Computed values

r²SCAN predicts that RhPb7 in R-3 has a formation energy from the elements of 0.0 eV atom⁻¹.
GGA-PBEsol predicts that Pt6In2B in Fm-3m has a formation energy from the elements of -0.4 eV atom⁻¹.
r²SCAN predicts that LiSi6As3 in Cmc21 has a formation energy from the elements of -0.1 eV atom⁻¹.
r2SCAN+rVV10 predicts that NaCaScBr6 in P312 has a formation energy from the elements of -2.0 eV atom⁻¹.
r²SCAN gives PrRe2C2 in Fddd a formation energy from the elements of 0.0 eV atom⁻¹.
r²SCAN gives Sr10V6O25 in P-6 a formation energy from the elements of -3.1 eV atom⁻¹.
r2SCAN+rVV10 gives BCN in Imm2 a formation energy from the elements of -0.8 eV atom⁻¹.
Experimentally, WOBr4 (I4) has a formation enthalpy of -0.9403 eV/atom (298 K). r2SCAN+rVV10 predicts that WOBr4 in I4 has a formation energy from the elements of -1.0 eV atom⁻¹.
r²SCAN gives ZrNbAs in Pnma a formation energy from the elements of -1.0 eV atom⁻¹.
HSE predicts that SnGe2O6 in C2/m has a formation energy from the elements of -1.6 eV atom⁻¹.
r²SCAN gives LiCaVO4 in Cmcm a formation energy from the elements of -2.9 eV atom⁻¹.
r²SCAN predicts that Ti2NbRe in F-43m has a formation energy from the elements of -0.2 eV atom⁻¹.
r²SCAN predicts that NiCr2Se2S2 in C2/m has a formation energy from the elements of -0.8 eV atom⁻¹.
r2SCAN+rVV10 predicts that ordered CsI1.5Br0.5 in C2/m has a formation energy from the elements of -1.3 eV atom⁻¹.
GGA-PBE predicts that BaCeRh2P2 in P-3m1 has a formation energy from the elements of -1.1 eV atom⁻¹.
r2SCAN+rVV10 predicts that hypochlorous acid (HClO) in Cmc21 has a formation energy from the elements of -0.4 eV atom⁻¹.
r²SCAN gives YNi4In in F-43m a formation energy from the elements of -0.4 eV atom⁻¹.
r²SCAN gives PaO2(IO3) in Pna21 a formation energy from the elements of -2.0 eV atom⁻¹.
r²SCAN gives Co3NiSiP7 in P1 a formation energy from the elements of -0.4 eV atom⁻¹.
r2SCAN+rVV10 gives HfNF in R-3m a formation energy from the elements of -2.8 eV atom⁻¹.
HSE predicts that Cs2CaTa2O7 in R-3m has a formation energy from the elements of -2.7 eV atom⁻¹.
rev-vdW-DF2 predicts that layered perovskite potassium tetrafluorozincate has a formation energy from the elements of -2.7 eV atom⁻¹.
optB86b-vdW predicts that Tl2PbS2 in P-3m1 has a formation energy from the elements of -0.5 eV atom⁻¹.
r2SCAN+U predicts that SrNiCo2O6 in P-31m has a formation energy from the elements of -1.6 eV atom⁻¹.